Computed values

When carborundum (SiC) in P63/mmc is calculated with r²SCAN+D3(BJ), the density of states N(E) averaged over approximately EF ± 0.2 eV is 0.082 states/eV per atom and the relative energy vs. the R3m polymorph is 815.6 meV atom⁻¹. We ran PBE+U on CsCrSn3O8 in Cm and found that its E_form is -2.14 eV/atom. When HfMoN2 in P-3m1 (+0.75% uniaxial strain along [1-100]) is calculated with DFT (r2SCAN), the volume is 10.9 Å3/atom. We ran GW (G0W0@PBEsol) on Li2ZrF6 in P-31m (+1% biaxial strain in the (0001) plane) and found that its theoretical Eg is 11.02 eV. We ran SevenNet-l3i5 (machine-learned potential) on KCaZrTaO6 in F-43m (at 6 GPa) and found that its volume is 13.3 Å3/atom. We ran HSEsol on α-trizinc diphosphide in P42/nmc and found that its theoretical Eg is 1.07 eV. When Zn3P2 (P42/nmc) is measured, the band gap is 1.5 eV (tetragonal, direct). We ran DFT-PBE on Zn3Ni2Si in Fd-3m and found that its cell length a is 10.72 Å. Experiment gives Zn3Ni2Si (Fd-3m) a = 10.718 Å (eta (unfilled Ti2Ni type)). We ran HSE06@PBE on AlInSb2 in P3m1 and found that its theoretical min. direct gap is 1.095 eV. We ran DFT (r2SCAN) on ZrHfSi2O8 in I-4m2 and found that its E_form is -3.44 eV/atom. We ran PBE+D3(BJ) on ZrPCl in P3m1 (-2.4% biaxial strain in the (0001) plane) (remark: without LO-TO splitting) and found that its highest optical phonon frequency at Γ is 373 1/cm. When Ti2Pb2P3F3 in Pmmm is calculated with SevenNet-0 (machine-learned potential), the E_form is -1.44 eV/atom. When Ge5Si2C in P3m1 (+0.5% biaxial strain in the (0001) plane) is calculated with DFT (LDA), the density of states N(E) averaged over approximately EF ± 0.2 eV is 0.081 states/eV per atom, the strain energy is 0.510 meV atom⁻¹ and the average in-plane stress (tensile positive) is 0.996 GPa. We ran rVV10 on BiSbAs2O8 in Pm (+3% uniaxial strain along [001], other dimensions held) and found that its theoretical min. direct gap is 3.085 eV. We ran DFT-PBEsol on MoTa6 in C2/m and found that its density of states N(E) averaged over approximately EF ± 0.2 eV is 1.089 states/eV per atom. We ran r²SCAN0 on Pb4SeSTe2 in P4/mmm (+4.5% shear strain between [001] and [110]) and found that its theoretical Eg is 0.88 eV. When normal spinel magnesium indate is calculated with DFT-PBEsol, the volume is 12.7 Å3/atom. We ran PET-MAD-S 1.6 (machine-learned potential) on NiAs-type TiAs in P63/mmc (+1.6% biaxial strain in the (0001) plane, other dimensions held) and found that its softest optical mode frequency at q = 0 (negative if unstable) is 181.8 1/cm. When a sheet of W2Mo2S5Se3 is calculated with DFT-PBE, the theoretical min. direct gap is 1.628 eV. We ran PET-OMat-S (machine-learned potential) on Ga2InP2Sb in Imm2 and found that its E_form is -0.22 eV/atom. When wolframite-type scandium orthoniobate in P2/c (-2% biaxial strain in the (001) plane) is calculated with DFT (r2SCAN), the electron band mass is 1.85 m0. When marcasite-type ruthenium ditelluride (+2.4% uniaxial strain along [100]) is calculated with TPSS, the theoretical min. direct gap is 1.005 eV. When Cd2Mg5O7 in I4/mmm (+1.5% biaxial strain in the (001) plane) is calculated with PET-MAD-S 1.6 (machine-learned potential), the volume is 10.9 Å3/atom. When YBi2O4Cl in P4/mmm is calculated with DFT (r2SCAN), the direction-averaged hole mass mh (harmonic mean) is 0.963 m0, the isotropic shear modulus μ (Hill approximation) is 41.04 GPa, the VRH Young's modulus is 104.7 GPa, the elastic constant C11 is 180.0 GPa and the elastic constant C12 is 96.26 GPa. When MgAl in R-3m (-2% uniaxial strain along [1-100]) is calculated with DFT-PBE, the density of states N(E) averaged over approximately EF ± 0.2 eV is 0.397 states/eV per atom, the average Fermi velocity is 12.35 10⁵ m/s, the strain energy is 1.685 meV atom⁻¹ and the uniaxial stress (+ tensile, − compressive) is -1.579 GPa.